Simulation summary

A C atom (bonded to 3 C and Ru) of intact adsorbed Ru(EtCp)2 on pristine (010) facet of Pnma NiSi (smallest lattice constant b) (coverage = 0.44/nm2) was studied in r2SCAN+rVV10 (remark: the thin slab distorts; the surface is metastable, as it has a lower form; partly dissociated, with a bond stretched by over 18%), where its shortest bond length C-C equals 1.42 Å, its longest bond length C-C equals 1.49 Å, its bond length C-Ru equals 2.30 Å and its height above the adsorbate-free surface's top heavy atom equals 3.3 Å.

A C atom (bonded to 3 C) of adsorbed Pt(MeCp)Me3 (with a ligand detached from its metal) on bare AlN(10-10) (coverage 1.08 per nm²) was studied in r2SCAN+rVV10 (remark: partly dissociated, with a bond stretched by over 18%), where its shortest bond length C-C equals 1.41 Å, its longest bond length C-C equals 1.49 Å and its height above the adsorbate-free surface's top heavy atom equals 2.9 Å.